{"formula": "orthorhombic perovskite MgTiO3", "sg": "Pnma", "xc": "HSE06", "formation energy [eV atom⁻¹]": -3.1, "expt.": "MgTiO3 (geikelite, R-3): formation enthalpy = -1572.8 kJ/mol (298.15 K)"}
{"formula": "Co2NiCu", "sg": "I-4m2", "xc": "r2SCAN", "remark": "doubtful: it includes the strain energy of another functional's geometry", "formation energy [eV atom⁻¹]": 0.1}
{"formula": "MoWRe2S4Te4", "sg": "Cm", "xc": "vdW-DF-cx", "remark": "doubtful: it includes the strain energy of another functional's geometry", "formation energy [eV atom⁻¹]": -0.4}
{"formula": "VSn", "sg": "I4/mmm", "xc": "r2SCAN", "formation energy [eV atom⁻¹]": 0.0}
{"formula": "ilmenite-type MgSnO3", "xc": "PBEsol", "formation energy [eV atom⁻¹]": -2.2}
{"formula": "Fr2ScInCl6", "sg": "Fm-3m", "xc": "HSE06", "formation energy [eV atom⁻¹]": -2.0}
{"formula": "Sc2ZrCoCu2Al3", "sg": "Amm2", "xc": "HSE06", "remark": "doubtful: it includes the strain energy of another functional's geometry", "formation energy [eV atom⁻¹]": -0.4}
{"formula": "Cs2SnCl4Br2", "sg": "I4/mmm", "xc": "LDA", "remark": "doubtful: it includes the strain energy of another functional's geometry", "formation energy [eV atom⁻¹]": -1.7}